orthorhombic AsOF (#33) by HSE06+D3 -> lattice constant c 4.451 Å
triclinic potassium silver cadmium selenide (KAgCdSe₂) (#2), Li-on-Ag substitution (Li_Ag) (site 2 of 2), substitution level 1/6 by r²SCAN (remark: doubtful: it includes the strain energy of another functional's geometry) -> substitution energy -1.46 eV
vysotskite (palladium sulfide) (#84), Cl-on-S substitution (Cl_S), substitution level 1/16 by HSE -> computed widest gap near the Fermi level 0.690 eV, computed gap between filled and empty levels 0.000 eV [experimental value: PdS (P42/m): band gap 1.6 eV (approximate, n-type)]
Mg2Rh (P-62m), (10-10) surface, 6.5 Å film by r²SCAN -> surface energy 1.34 J/m²
triclinic K₂RuOsO₂Cl₈ (#2) by DFT-LDA -> net moment 0.08 μB per atom
rhombohedral cesium strontium bromide (#148), (112̄0) facet, film thickness 8.1 Å by HSE -> electron affinity 1.97 eV
tetragonal ordered Rb₂S₀.₅Se₀.₅ (#123) by PET-OMat-S+D3(BJ) (machine-learned potential) (remark: without LO-TO splitting) -> top optical phonon 158 cm⁻¹
orthorhombic Sc₂BiSbO₈ (#65) by r²SCAN -> mean electron mass 0.32 electron masses
rhombohedral magnesium indium aluminum oxide (Mg₃InAlO₆) (#160), neutral Mg self-interstitial (Mgᵢ), 33-atom supercell, referenced to the pure elements by r²SCAN -> defect formation energy 2.18 eV
tetragonal Ru-Ir-Ni-Al compound Ru₄IrNiAl₄ (#99), (110) facet, film thickness 4.1 Å by DFT-LDA -> work function 5.06 eV
cubic Mo-Pt-Ni compound MoPtNi₄ (#216), Zn-on-Ni substitution (Zn_Ni), substitution level 1/16 by r²SCAN -> density of states within about 0.4 eV of the Fermi level 0.948 states/eV per atom
Y-Au-Bi compound YAuBi₂, (101)-oriented film, film thickness ca. 8 Å, Miller indices {112} in the underlying tetragonal lattice, Sb substitution at the outermost Bi positions by rev-vdW-DF2 -> work function 4.41 eV
orthorhombic thallium tantalum selenide (TlTaSe₃) (#62), (001) facet, film thickness 14.7 Å by PET-OMAD-S (machine-learned potential) -> surface energy 0.11 J/m²
trigonal zirconium tungsten carbide (ZrWC₂) (#143) by TM -> density of states within about 0.4 eV of the Fermi level 0.427 states/eV per atom
InAl3As3Sb (R3m), (11-20) surface, 10.4 Å film by HSE -> electron affinity 4.16 eV
rhombohedral Mg₂Cd₂S₃Te (#160), (112̄0) facet, film thickness 10.5 Å by HSE12 -> electron affinity 3.53 eV
rhombohedral Sc-Zn compound Sc₆Zn₇ (#166) by r²SCAN -> volume 18.1 Å³ per atom
rhombohedral Mg₂Zn₃Se₂Te₃ (#160), (112̄0) facet, film thickness 4.3 Å by HSE -> electron affinity 2.99 eV
Rh4SiP (R-3m), Se substituting for P, 1 in 4 by HSE -> substitution energy 1.75 eV
TiTaNbRu3 (P4mm), neutral Nb-on-Ta antisite, 24-atom cell by HSE -> density of states within about 0.4 eV of the Fermi level 0.558 states/eV per atom
ZrSnSe4 (Pmn21), sheet, 2 layers by optB88-vdW -> density of states within about 0.2 eV of the Fermi level 0.312 states/eV per atom
tetragonal actinium zinc vanadium nitride (AcZn₂VN₄) (#121), (100) facet, film thickness 10.7 Å by r²SCAN -> ionization potential 5.11 eV
YFe6Si6 (P6/mmm), (10-11) surface, 11.1 Å film by r²SCAN -> density of states within about 0.2 eV of the Fermi level 0.476 states/eV per atom, spin polarisation near the Fermi level -19.84 %, largest spin moment on one atom 2.637 μB
trigonal ordered Cd₀.₈₇₅Hg₀.₁₂₅Se (#156), neutral vacant Se site (Va_Se) (site 6 of 8), 48 atoms per supercell by HSE03 -> computed widest gap near the Fermi level 1.073 eV, computed gap between filled and empty levels 1.073 eV